Computed values

Crystal & Symmetry & Case & Theory & Result \\
\hline
HfTi2N2O & I4mm & (110) surface, 8.7 Å film & PBE & density of states N(E) averaged over approximately E_F ± 0.2 eV 0.496 states/eV per atom \\
rhombohedral ordered ZnS0.5Se0.5 & R3m, no. 160 & (11-20) surface, 3.9 Å thick layer & PBEsol & avg. NN distance r_NN 2.277 Å; slab thickness between the outermost nuclei 2.495 Å; minimum distance between any two atoms 2.240 Å \\
2H-SnS2 & P-3m1 & sheet, 4 layers & LDA & hole effective mass m_h* harmonically averaged over directions 1.716 m_0 \\
zircon-type scandium arsenate & I4_1/amd, no. 141 & (110) surface, 7.2 Å thick layer & MACE-MPA-0 (machine-learned potential) & surface energy σ 0.75 J/m² \\